Computed values

oxygen interstitial close to the amorphous HfO2/amorphous InGaZn4O7 interface, 0.5 Å deep in the amorphous InGaZn4O7 measured from interface #1, number of bonds: 2 to O for charge +2 e, 2 to Hf and 1 to Zn for charge -2 e by DFT-r2SCAN (remark: one site in one model; the glass itself may hold the carrier; includes a wider rearrangement of the stack; the defect moves or rebonds away from this site; the same calculation in HSE06 missed its lab check) => (0/-2) charge transition level above the a-InGaZn4O7 VBM 0.97 eV
C_O defect near the interface between amorphous Al2O3 and the amorphous InGaZn4O7 beneath it, 6.6 Å into the a-InGaZn4O7 from interface 1 by DFT-HSE06 (remark: one site in one model; a metastable level; includes a wider rearrangement of the stack; this method missed its lab check) => (+3/+2) charge transition level above the a-InGaZn4O7 VBM 1.45 eV